* magnesium tin telluride MgSn5Te6 in C2/m, (010) facet, 6.6 Å film: vdW-DF3-opt1 theoretical band gap 0.0 eV
* titanium ruthenium carbide Ti5Ru2C3 in R-3m: r2SCAN+SOC density of states within about 0.4 eV of the Fermi level 0.527 states/eV per atom